First-principles data

| compound | system | method | remark | Ir 4f7/2 BE (vs. EF, one-point calibration to experiment) [eV] | Ir 4f7/2 chemical shift referenced to the substrate's own Ir 4f7/2 line [eV] | Ir 4f7/2 CLS in the initial-state approximation, relative to the substrate peak [eV] | Ir 4f7/2 core-level shift from the substrate line (final-state part only) [eV] |
|---|---|---|---|---|---|---|---|
| Ir(111) surface with a 1/4 ML (2×2) oxygen overlayer in fcc hollow sites | surface Ir atom (bonded to O and 9 Ir, and to C of the adsorbate; 1.0 Å below the adsorbate-free surface's top heavy atom; one of 2 alike) beside intact adsorbed dicobalt hexacarbonyl tert-butylacetylene, surface coverage 0.98 nm⁻² | r2SCAN ΔSCF on r2SCAN+rVV10 geometries | its lab check passed, but had no case like this; at best metastable, as a reacted form is lower | 60.91 | 0.11 | -0.07 | 0.18 |